ordered Si0.5Ge0.5 [Imm2] | PET-OMAD-S (machine-learned potential) | elastic Debye temperature: 366.4 K